Computed values

With LDA, we obtain for defect chalcopyrite ZnGa$_2$Se$_4$ a V/N of 23 Å3/atom.
With PET-OMat-S (machine-learned potential), we obtain for TaTi$_2$SiC$_4$ [#156] (under 4.5 GPa) a V/N of 12 Å3/atom.
Calculations on the Ti-Mo-Ru compound Ti$_2$MoRu [#225] with HSE06 yield a V/N of 15 Å3/atom.
With HSE06, we obtain for In$_3$Al$_2$NSb$_4$ [#160] a V/N of 28 Å3/atom.